crystal  space group  case  functional  remark  result
MgCd3Te4  Amm2  Cu substituting for Cd (site 1 of 2), 1 in 12  r²SCAN+D4  -  substitutional energy 1.62 eV
Pd3Cu2  P4/mmm  (101) surface, 10.8 Å film  HSEsol  doubtful: it includes the strain energy of another functional's geometry  surface formation energy 1.80 J m⁻²
tetragonal GeSY  I4/mmm, No. 139  -  HSE  -  electronic DOS in a window of about ±0.4 eV centered on the Fermi energy 0.286 states/eV per atom
monoclinic Hf2S8TaZr  P2/m, No. 10  neutral sulfur vacancy (VS) (site 4 of 4), 24-atom simulation cell, with respect to the elemental phases  r²SCAN+D3(BJ)  -  ΔE_f 3.46 eV